Calculations on VCuF<sub>6</sub> (No. 139) with DFT-r2SCAN yield an effective mass of electrons of 1.20 m0. Calculations on Ca<sub>3</sub>Cs<sub>2</sub>F<sub>8</sub> (No. 12) with DFT-r2SCAN yield an effective mass of electrons of 0.61 m0.